Simulation summary

compound & case & functional & remark & dopant segregation energy referenced to the mid-film site, negative when segregation is favored [eV per Sr] \\
\hline
unsupported 6-cation-layer ZrO2 (001) slab cleaved from the antipolar Pbca phase & indexed to lattice parameters 10.1, 5.3 and 5.1 Å, clean slab, each 53 Å² surface cell containing 1 O vacancy and 1 Sr on outermost-layer Zr sites & PBEsol on r2SCAN+rVV10 geometries & the same calculation in r2SCAN+rVV10 missed its lab check; the doped film is only metastable with the dopants in the middle; includes a rearrangement of a face with the dopants in the middle & -1.699 \\